Computed values

DFT (PBEsol) gives A15 Mo₃Os (space group Pm3̄n, No. 223) (-2.4% (001) biaxial strain) a wavenumber of the lowest-lying optical phonon at the Brillouin zone centre (negative if imaginary) of 88.27 cm-1.
DFT (PBEsol) predicts that BaPd2Sb2 (space group P4/mmm) (+2% biaxial strain in the (001) plane) has a wavenumber of the lowest-lying optical phonon at the Brillouin zone centre (negative if imaginary) of 45.03 cm-1.